Simulation summary

According to r2SCAN molecular dynamics, the recoil ejection of AlCl from the surface of Cl/Al(100) at a coverage of 6.3 atoms/nm² (kick along the outward normal to the group fragment of 1 Al and 1 Cl as a whole with ligands that it shared with its neighbours, which has 7 Al-Al and 1 Cl-Al bonds to the surface and whose Al lies 5.03 Å below the highest atom, 1.27 nm² cell at 0 K, one trajectory after a recoil of 4.885 eV) has a kinetic energy of the fragment of 1 Al and 1 Cl along the normal (at 141.13 fs) of 0.73 eV, a kinetic energy of the fragment of 1 Al and 1 Cl along the normal (at 176.19 fs) of 0.60 eV, a kinetic energy of the fragment of 1 Al and 1 Cl along the normal (at 213.66 fs) of 0.49 eV, a kinetic energy of the fragment of 1 Al and 1 Cl along the normal (at 261.85 fs) of 0.31 eV and a kinetic energy of the fragment of 1 Al and 1 Cl along the normal (at 312.49 fs) of 0.30 eV.